Calculated properties

Ba₂SrIn₂As₂P₂ (Cm)
functional: HSE06
theoretical band gap: 0.99 eV

RbAuS₂ (Pmmm), in the unit cell of KAuS₂
functional: LDA
theoretical band gap: 0.17 eV